First-principles data

Compound & Case & Method & Remark & Result \\
\hline
gaseous TaF3 & name: tantalum trifluoride & CCSD(T)//ωB97X-D3(BJ) & not checked against measurements & vertical IP 8.35 eV; adiabatic ionisation potential (AIP) 8.27 eV; VEA 0.39 eV; adiabatic electron affinity E$_{ea}$ 0.76 eV; VDE (anion) 1.41 eV \\
gaseous RuOCl4 & name: tetrachlorooxoruthenium & CCSD(T)//ωB97X-D3(BJ) & not checked against measurements & vertical IP 10.66 eV; adiabatic ionization energy (AIE) including structural rearrangement of the cation 10.41 eV; VEA 3.69 eV; adiabatic electron affinity E$_{ea}$ 4.44 eV; VDE (anion) 4.71 eV \\
gaseous BCl2(OH2) & name: aquadichloroboron & CCSD(T)//ωB97X-D3(BJ) & not checked against measurements & vertical IP 7.34 eV; adiabatic ionisation potential (AIP) 5.68 eV; VEA 0.30 eV; AEA (anion consists of loosely bound fragments) 1.68 eV; VDE (anion optimizes to a loose complex of fragments) 2.71 eV \\
gaseous RuI(CO)4 & name: tetracarbonyliodoruthenium & B2GP-PLYP-D3(BJ)//ωB97X-D3(BJ) & not checked against measurements & vertical IP 7.70 eV; adiabatic ionisation potential (AIP) 7.51 eV; adiabatic electron affinity E$_{ea}$ 3.09 eV \\